Computed values

[rev-vdW-DF2] HCO adsorbate on Ru(0001) predosed with 2.9 tmm per square nanometre, 1.02 nm² cell, tmm: trimethylenemethane (remark: an adsorbed state may be short-lived): net Bader charge on the adsorbate = -0.65 e, work function change on adsorption = 0.14 eV, highest harmonic wavenumber of the adsorbate = 2780 cm-1
[rev-vdW-DF2] (CH3)3CNH2 adsorbed on a (111) rhodium surface already carrying 1.9 ethylcyclopentadienyl ligands per square nanometer, 1.57 nm² surface supercell: net Bader charge on the adsorbate = 0.13 e, work function change on adsorption = -0.29 eV, highest harmonic wavenumber of the adsorbate = 3339 cm-1
[rev-vdW-DF2] CCOH_ads on iridium (100): net Bader charge on the adsorbate = -0.35 e, work function change on adsorption (one adsorbate per 1.19 nm²) = -0.19 eV, highest harmonic wavenumber of the adsorbate = 3570 cm-1
[rev-vdW-DF2] SiH3CH3 adsorbed on Si-terminated Mo3Si(110) precovered with 7.4 CH3 per nm², 1.35 nm² cell (remark: the layer rearranges into a higher form than its reference, and a lower one may exist; the layer has a lower arrangement that the search missed): net Bader charge on the adsorbate = -0.59 e, work function change on adsorption = -0.05 eV, highest harmonic wavenumber of the adsorbate = 3040 cm-1
[r²SCAN+rVV10] CO/r-GeO2(110) (clean), intact molecule, surface coverage 0.93 nm^-2: net Bader charge on the adsorbate = 0.08 e, vacuum level shift on adsorption = -0.44 eV
[rev-vdW-DF2] Al(N(CH3)2)3 adsorbed on Al-terminated RuAl(100) precovered with 1.9 acac per nm², 1.61 nm² cell, acac: acetylacetonate: net Bader charge on the adsorbate = -0.52 e, work function change on adsorption = 0.01 eV, highest harmonic wavenumber of the adsorbate = 3163 cm-1
[r²SCAN+rVV10] B2H6 adsorbed at the bare (111) facet of Cu2O, intact molecule, surface coverage 0.81 nm^-2 (remark: at best metastable, as a reacted form is lower in r2SCAN+rVV10): net Bader charge on the adsorbate = 0.05 e, vacuum level shift on adsorption = -0.37 eV
[r²SCAN+rVV10] O2 on C(111):H (diamond, one H per topmost C), intact molecule, surface coverage 1.14 nm^-2 (remark: the gap nearly closes, so it's sensitive to the cell and method): net Bader charge on the adsorbate = -0.03 e, vacuum level shift on adsorption = 0.07 eV, magnitude of the adsorbate's Hirshfeld spin moment = 1.97 μB
[r²SCAN+rVV10] O2/α-cristobalite SiO2(101) with 4.9 OCH3 nm⁻², intact molecule, surface coverage 0.61 nm^-2 (remark: at best metastable, as a reacted form is lower in r2SCAN+rVV10): net Bader charge on the adsorbate = -0.01 e, vacuum level shift on adsorption = 0.04 eV, magnitude of the adsorbate's Hirshfeld spin moment = 1.97 μB
[r²SCAN+rVV10] Ti(OiPr)4 adsorbed on hydroxylated β-Ga2O3(010), with 5.8 terminal OH and 5.8 bridging OH per nm², intact molecule, surface coverage 0.49 nm^-2: net Bader charge on the adsorbate = 0.03 e, vacuum level shift on adsorption = -0.34 eV
[rev-vdW-DF2] H2 adsorbed on the silicon-terminated (112) face of tetragonal WSi2 already covered with 7.2 fluorine atoms per square nanometer, 1.24 nm² surface supercell (remark: the surface itself rearranges; may include a further rebuilding of the surface): net Bader charge on the adsorbate = 0.01 e, work function change on adsorption = -0.03 eV, highest harmonic wavenumber of the adsorbate = 4266 cm-1
[rev-vdW-DF2] atomic Cl on Si-terminated TaSi2(10-12) with 7.9 Cl per nm² preadsorbed, 1.53 nm² surface supercell (remark: the surface itself rearranges; the layer rearranges into a lower form than its reference; the layer has a lower arrangement that the search missed; may include a further rebuilding of the surface): net Bader charge on the adsorbate = -0.57 e, work function change on adsorption = -0.02 eV, highest harmonic wavenumber of the adsorbate = 227 cm-1
[rev-vdW-DF2] adsorbed CH3 on the Ni-terminated δ-phase Ni2Si(100) slab (lattice parameters b < a < c) with a preadsorbed CO coverage of 5.7 nm⁻², 1.05 nm² surface supercell: net Bader charge on the adsorbate = -0.57 e, work function change on adsorption = -0.13 eV, highest harmonic wavenumber of the adsorbate = 3032 cm-1
[r²SCAN+rVV10] SiH(NMe2)3 adsorbed on hydroxylated monoclinic HfO2(001), with 7.6 bridging OH per nm², intact molecule, surface coverage 0.95 nm^-2: net Bader charge on the adsorbate = 0.08 e, vacuum level shift on adsorption = -0.81 eV
[r²SCAN+rVV10] MgCp2 adsorbed on hydroxylated rutile SnO2(110), with 4.7 terminal OH and 4.7 bridging OH per nm², intact molecule, surface coverage 0.78 nm^-2 (remark: partly dissociated, with a bond stretched by over 18%; the gap nearly closes, so it's sensitive to the cell and method): net Bader charge on the adsorbate = 0.78 e, vacuum level shift on adsorption = -0.85 eV, magnitude of the adsorbate's Hirshfeld spin moment = 0.83 μB
[rev-vdW-DF2] atomic F adsorbed on Ru/Si-terminated CsCl-type RuSi(110) precovered with 10.3 F per nm², 0.97 nm² surface supercell (remark: the surface itself rearranges; the layer rearranges into a lower form than its reference; an adsorbed state may be short-lived; the search may have missed a lower arrangement of the layer; may include a further rebuilding of the surface; the layer is metastable): net Bader charge on the adsorbate = -0.83 e, work function change on adsorption = 0.16 eV, highest harmonic wavenumber of the adsorbate = 660 cm-1
[r²SCAN+rVV10] C2H6 on GaN(0001), top Ga atoms three-quarters NH2-terminated and one-quarter NH3-terminated, intact molecule, surface coverage 0.95 nm^-2 (remark: the slab has an unscreened polarization field): net Bader charge on the adsorbate = -0.01 e, vacuum level shift on adsorption = 0.00 eV
[rev-vdW-DF2] SiHI2 adsorbed on Si-terminated CoSi2(111) precovered with 2.7 Me-amd per nm², 1.49 nm² cell, Me-amd: N,N'-dimethylacetamidinate (remark: the layer rearranges into a higher form than its reference, and a lower one may exist; the layer has a lower arrangement that the search missed): net Bader charge on the adsorbate = -0.46 e, work function change on adsorption = 0.85 eV, highest harmonic wavenumber of the adsorbate = 2038 cm-1
[r²SCAN+rVV10] pyridine adsorbed on AlN(0001), with OH on three in four of the top Al atoms and H2O on the rest, intact molecule, surface coverage 1.00 nm^-2 (remark: the slab has an unscreened polarization field; the surface is metastable, as it has a lower form): net Bader charge on the adsorbate = 0.09 e, vacuum level shift on adsorption = -1.03 eV
[r²SCAN+rVV10] SiMe3(NHSiMe3) adsorbed on hydroxylated hexagonal La2O3(0001), with 10.0 OH per nm², intact molecule, surface coverage 0.83 nm^-2 (remark: one of several forms of this termination; the surface is metastable, as it has a lower form; a bond of the surface opens): net Bader charge on the adsorbate = -0.04 e, vacuum level shift on adsorption = 0.37 eV
[r²SCAN+rVV10] cyclopentadienylcobalt dicarbonyl on clean Pd(111), intact molecule, surface coverage 0.95 nm^-2: net Bader charge on the adsorbate = 0.04 e, work function change on adsorption = -0.83 eV
[rev-vdW-DF2] atomic Cl adsorbed on Co/Si-terminated CoSi(100) precovered with 3.2 Me-amd per nm², 1.56 nm² cell, Me-amd: N,N'-dimethylacetamidinate (remark: the layer rearranges into a lower form than its reference): net Bader charge on the adsorbate = -0.62 e, work function change on adsorption = 0.30 eV, highest harmonic wavenumber of the adsorbate = 225 cm-1
[r²SCAN+rVV10] HfCp(NMe2)3 adsorbed on bare TiN(111), ending in Ti, intact molecule, surface coverage 0.68 nm^-2 (remark: partly dissociated, with a bond stretched by over 18%; may include a change of the slab's magnetic state; the slab's magnetism is unchecked; the slab's magnetism is probably much exaggerated; at best metastable, as a reacted form is lower in r2SCAN+rVV10): net Bader charge on the adsorbate = -2.94 e, work function change on adsorption = -1.41 eV, magnitude of the adsorbate's Hirshfeld spin moment = 0.41 μB